Calculated properties

Co in an interstitial position in wurtzite gallium(III) nitride (charge +2, spin 3/2, about C3v symmetry, nucleus: Ga with 4 N at 1.93 to 2.00 Å, 4.04 Å from the atom with the most spin, mean of 3 alike) was studied in HSE06 hybrid DFT, where its quadrupole coupling eQVzz/h of ⁶⁹Ga equals 16.0 MHz, its field-gradient asymmetry η equals 0.12, its net spin on the atom (in its Voronoi cell) equals 0.005 electrons, its net s spin on the atom (in its PAW sphere) equals 0.001 electrons, its net p spin on the atom (in its PAW sphere) equals 0.003 electrons and its net d spin on the atom (in its PAW sphere) equals 0.001 electrons.